Calculated properties

Formula	System	Functional	Remark	Oxygen-17 quadrupolar coupling C_Q [MHz]	Quadrupole asymmetry parameter η
non-crystalline InGaZnO4 formed by cooling at 3 kelvin per picosecond	O atom (bonded to 2 In and 2 Zn; 3.55 Å from the defect) at interstitial H (charge -1; as H on metal; nearest metals Zn at 1.8 Å, In at 2.0 Å, Zn at 2.1 Å, Ga at 3.1 Å and Ga at 3.4 Å)	r2SCAN meta-GGA	such values missed their lab check; a learned potential made the glass; usually not the lowest form at this charge; includes a lasting rearrangement of the glass	-1.54	0.19